Computed values

PBE0 predicts that strontiofluorite (strontium difluoride) (-2.25% (001) biaxial strain) has a calculated lowest direct bandgap of 9.979 eV.